DFT results

t-tellurium, As$_{\mathrm{i}}$
functional: r²SCAN+rVV10
remark: the spin is unsure; a lower state may be missing
unpaired electron number in the q = +3 state: 0.0
unpaired electron number in the q = +1 state: 0.0
unpaired electron number in the q = 0 state: 1
unpaired electron number in the q = -1 state: 0.0
m$_{loc}$(As), q = 0, PAW-sphere projection: 0.12 Bohr magnetons